Simulation summary

Formula, Space group, Method, Result
Sn4Se3S, Pmn21, r2SCAN+rVV10, Sn 5s electron count per atom (filled states) 1.9; occupied Sn 5s band center relative to the valence band maximum -6.09 eV; Sn 5p electron count per atom (filled states) 1.7; Se 4p electron count per atom (filled states) 4.5; occupied Se 4p band center relative to the valence band maximum -3.36 eV; S 3p electron count per atom (filled states) 4.6
YMg4Pt2, "P4_2/mnm, #136", r2SCAN, formation enthalpy -0.72 eV atom⁻¹
La2Pt2In, Cmmm, r2SCAN, hyperbolic bandwidth 0.00 eV; average interband dielectric loss factor ε″ over the 800–2500 nm band 31
HfFe4Zn8, "I4/mmm, #139", r2SCAN, electronic DOS at the Fermi energy 0.62 per eV per atom